Simulation summary

RuPSe [P21/c, #14] by r²SCAN -> volume per atom 16.4 Å³/atom